| formula | space group | theory | cell volume per atom [Å³ per atom] |
|---|---|---|---|
| Sb₄S₃Se₃ | P2/m, No. 10 | LDA | 25.3 |